formula  symmetry  system  method  remark  result
Ag2Cu2Rh3  I4mm  -  GGA-PBEsol  -  mean density of states in a window of roughly ±0.4 eV centred on E_F 0.983 states/eV per atom; spin polarisation of the electronic states near the Fermi level -2.70 %; max. atomic spin moment m_s 0.174 μB; E − E(Cmcm ordering) -19.61 meV/atom
FePtTi2  P4/mmm  -  LDA  -  computed E_gap 0.00 eV
C10H14MgN4O8  P-1  at 1 GPa  r2SCAN+rVV10  doubtful  CBM effective mass 2.46 m_0
AlGa7S8  P3m1  -  r2SCAN+D3(BJ)  -  volumetric mass density 3.716 g/cm^3; mean nearest-neighbor separation 2.323 angstrom; unit-cell parameter a 3.576 angstrom; unit-cell parameter c 31.13 angstrom; ⟨d_NN⟩ (S site, 3-fold coordination) 2.323 angstrom
Hg2RbScTe4  I222  [010], [100] shear strain component = +0.75%  sX-LDA  -  computed E_gap 1.66 eV
TiAgZn2  Fm-3m  -  r²SCAN  -  bulk modulus 119 GPa
AgF6GeTl  F-43m  -  PET-MAD-S 1.6 (machine-learned potential)  -  volume per atom 16.8 Å3/atom
PtRhW6  P4/mmm  [001] axis strained uniaxially by +2%  r²SCAN  -  ⟨ε_⊥⟩ -0.786 %